In2Cu9Ge (space group P4/mmm) | BEEF-vdW | atomic volume 14.3 Å^3/atom
Ge4SSeTe2 (space group R3m), R3m order with 20% unlike pairs | PBEsol | atomic volume 23.3 Å^3/atom